compound  case  functional  remark  O 1s binding energy shift in the initial-state approximation, relative to the O mean in the pristine film [eV]  O 1s BE shift (initial state only, same atom, defective minus pristine) [eV]
a-InGaZnO₄  O atom (bonded to 2 In, 1 Ga and 1 Zn; 3.33 Å from the defect) at interstitial H (charge -1; as H on metal; nearest metals Ga at 1.7 Å, Zn at 1.7 Å, Zn at 2.8 Å, Ga at 3.1 Å and Zn at 3.2 Å)  r²SCAN  not checked against measurements; a learned potential made the glass; usually not the lowest form at this charge; without the cell's charged background, about 0.2 eV higher per unit of positive charge; with the core hole its sign may differ  0.18  -0.03